(101) Au1 Fe1 surface in P4/mmm, tetragonal by the study of adsorption in BEEF-vdW (on RPBE's structures) => spread of the adsorption energy of COOH over BEEF-vdW's ensemble 0.21 eV, spread of the adsorption energy of COOH less that of HCOO over BEEF-vdW's ensemble 0.15 eV, spread of the adsorption energy of HCOO over BEEF-vdW's ensemble 0.26 eV